DFT results

With r2SCAN meta-GGA, we obtain for a Zn atom (bonded to 4 O at 1.92 to 2.09 Å) in amorphous phase of InGaZnO4 (270 K/ps quench) (quenched sample no. 2, free of defects) (remark: such values missed their lab check; a learned potential made the glass; the sign means little, as η is near 1) a ⁶⁷Zn quadrupolar coupling constant C_Q of 23.2 MHz and a quadrupolar asymmetry of 0.98.

With LAK on r2SCAN geometries, we obtain for a Zn atom (bonded to 4 O at 1.87 to 2.29 Å) in amorphous multicomponent oxide with In, Ga and Zn cations in a mole ratio of 4:2:3 (quenched sample no. 5, free of defects) (remark: such values missed their lab check; a learned potential made the glass) a ⁶⁷Zn quadrupolar coupling constant C_Q of -36.0 MHz.

With r2SCAN meta-GGA, we obtain for a Zn atom (bonded to 4 O; 3.58 Å from the defect) at interstitial H (charge +1; as a hydroxyl; nearest metals In at 2.4 Å, In at 2.6 Å, In at 2.8 Å, In at 2.9 Å and In at 3.4 Å) in amorphous multicomponent oxide with In, Ga and Zn cations in a mole ratio of 3:1:2 (remark: such values missed their lab check; a learned potential made the glass) a ⁶⁷Zn quadrupolar coupling constant C_Q of 34.8 MHz and a quadrupolar asymmetry of 0.59.

With HSE06 on r2SCAN geometries, we obtain for a Zn atom (bonded to 5 O at 1.95 to 2.44 Å) in amorphous multicomponent oxide with In, Ga and Zn cations in a mole ratio of 2:1:1 (quenched sample no. 6, free of defects) (remark: such values missed their lab check; a learned potential made the glass) a ⁶⁷Zn quadrupolar coupling constant C_Q of -18.8 MHz.

With LAK on r2SCAN geometries, we obtain for a Zn atom (bonded to 3 O; 3.76 Å from the defect) at interstitial H (charge +1; as a hydroxyl; nearest metals Ga at 2.3 Å, Zn at 2.6 Å, Ga at 2.7 Å, Zn at 2.9 Å and Zn at 3.1 Å) in non-crystalline Ga-Zn oxide of metal composition Ga:Zn = 1:5 (remark: such values missed their lab check; a learned potential made the glass) a ⁶⁷Zn quadrupolar coupling constant C_Q of 49.8 MHz.

With r2SCAN with semicore states, we obtain for a Zn atom (bonded to 4 O at 1.89 to 2.02 Å) in amorphous multicomponent oxide with In, Ga and Zn cations in a mole ratio of 1:1:4 (quenched sample no. 1, free of defects) (remark: such values missed their lab check; a learned potential made the glass) a ⁶⁷Zn quadrupolar coupling constant C_Q of -17.7 MHz.

With r2SCAN meta-GGA, we obtain for a Zn atom (bonded to 4 O and 1 H; to 4 O without the defect; 1.83 Å from the defect) at interstitial H (charge -1; as H on metal; nearest metals Zn at 1.7 Å, Zn at 1.8 Å, Ga at 2.2 Å, Zn at 2.9 Å and Zn at 3.1 Å) in amorphous multicomponent oxide with In, Ga and Zn cations in a mole ratio of 1:1:2 (remark: such values missed their lab check; a learned potential made the glass; usually not the lowest form at this charge; includes a lasting rearrangement of the glass) a ⁶⁷Zn quadrupolar coupling constant C_Q of 26.6 MHz and a quadrupolar asymmetry of 0.56.

With LAK on r2SCAN geometries, we obtain for a Zn atom (bonded to 5 O; to 4 O without the defect; 2.82 Å from the defect) at interstitial H (charge +1; as a hydroxyl; nearest metals Zn at 2.6 Å, In at 2.8 Å, Zn at 2.8 Å, In at 2.9 Å and Ga at 3.0 Å) in amorphous multicomponent oxide with In, Ga and Zn cations in a mole ratio of 5:1:3 (remark: such values missed their lab check; a learned potential made the glass; includes a lasting rearrangement of the glass; the sign means little, as η is near 1) a ⁶⁷Zn quadrupolar coupling constant C_Q of -22.8 MHz.

Calculations on a Zn atom (bonded to 5 O; 2.63 Å from the defect) at interstitial H (charge -1; as a hydroxyl; nearest metals Zn at 2.4 Å, Zn at 2.5 Å, Zn at 2.5 Å, Zn at 2.5 Å and Zn at 2.6 Å) in non-crystalline In-Zn oxide of metal composition In:Zn = 1:5 with HSE06 on r2SCAN geometries (remark: such values missed their lab check; a learned potential made the glass; it may ionize in a larger cell; metals trap two of the electrons, and in HSE06 such forms are almost never as stable as charge +1) yield a ⁶⁷Zn quadrupolar coupling constant C_Q of 13.9 MHz.

With r2SCAN meta-GGA, we obtain for a Zn atom (bonded to 4 O at 1.91 to 2.09 Å) in amorphous multicomponent oxide with In, Ga and Zn cations in a mole ratio of 5:1:6 (quenched sample no. 4, free of defects) (remark: such values missed their lab check; a learned potential made the glass) a ⁶⁷Zn quadrupolar coupling constant C_Q of 21.5 MHz and a quadrupolar asymmetry of 0.32.

With r2SCAN meta-GGA, we obtain for a Zn atom (bonded to 4 O; 2.83 Å from the defect) at interstitial H (charge +1; as a hydroxyl; nearest metals Zn at 2.4 Å, Zn at 2.5 Å, Zn at 2.6 Å, In at 2.7 Å and Zn at 2.8 Å) in non-crystalline In-Zn oxide of metal composition In:Zn = 1:3 (remark: such values missed their lab check; a learned potential made the glass; includes a lasting rearrangement of the glass) a ⁶⁷Zn quadrupolar coupling constant C_Q of -22.8 MHz and a quadrupolar asymmetry of 0.47.

Calculations on a Zn atom (bonded to 4 O; 2.49 Å from the defect) at an O vacancy holding two H (charge +2; as one H on metal and a hydroxyl; the missing O was bonded to 1 In, 2 Ga and 1 Zn; nearest metals Zn at 1.8 Å, In at 2.0 Å, Ga at 2.4 Å, Ga at 2.8 Å and Ga at 3.2 Å) in amorphous multicomponent oxide with In, Ga and Zn cations in a mole ratio of 1:2:1 with LAK on r2SCAN geometries (remark: such values missed their lab check; a learned potential made the glass; includes a lasting rearrangement of the glass) yield a ⁶⁷Zn quadrupolar coupling constant C_Q of 14.4 MHz.